When hafnium replacing zinc in sphalerite zinc telluride (1-in-16 replacement) is calculated with r²SCAN, the substitution energy E_sub is 1.8 eV.
When indium replacing silicon in TiSiC2 (P6_3mc) (1-in-8 replacement) is calculated with PET-MAD-S 1.6 (machine-learned potential), the substitution energy E_sub is 3.0 eV.
When nickel replacing rhodium in rhodium palladium antimonide Rh2PdSb (I4/mmm) (1-in-16 replacement) is calculated with HSE06, the substitution energy E_sub is 0.3 eV.
When molybdenum replacing niobium (site 1 of 2) in niobium nickel antimonide Nb3Ni5Sb5 (P1) (1-in-6 replacement) is calculated with HSE06, the substitution energy E_sub is 1.8 eV.
We ran r2SCAN+SOC on platinum replacing palladium (12-fold site) in strontium palladium silicide SrPd3Si (C2/m) (1-in-18 replacement) (remark: doubtful: it includes the strain energy of another functional's geometry) and found that its substitution energy E_sub is -0.3 eV.
We ran PBEsol on silicon replacing phosphorus in Ga6N3P2As (C222) (1-in-4 replacement) (remark: doubtful) and found that its substitution energy E_sub is 2.0 eV.
We ran PBEsol on Ni substituting for Rh in ScRhGa5 (P4/mmm) (1 in 4) and found that its substitution energy E_sub is 0.6 eV.
We ran mBEEF on scandium replacing titanium in zirconium titanium tungsten silicide Zr3TiWSi3 (P-6c2) (1-in-4 replacement) (remark: doubtful: it includes the strain energy of another functional's geometry) and found that its substitution energy E_sub is 0.5 eV.